{"formula": "SrPb", "sg": "Cmcm", "case": "(010) surface, 18.3 Å film", "xc": "GGA-PBE", "calculated band gap [eV]": 0.00}